{"compound": "Zn2TeSe", "space_group": "Cm", "method": "HSE06", "optical dielectric constant": 6.76, "optical refractive index": 2.60, "double refraction": 0.006, "R (below Eg)": 0.197, "high-frequency polarizability α∞ [Å³ per formula unit]": 15.8}
{"compound": "orthorhombic BeSiN2", "space_group": "Pna21", "method": "r2SCAN", "optical dielectric constant": 4.27, "ε_ion": 4.17, "optical refractive index": 2.07, "double refraction": 0.042, "R (below Eg)": 0.121, "high-frequency polarizability α∞ [Å³ per formula unit]": 4.15}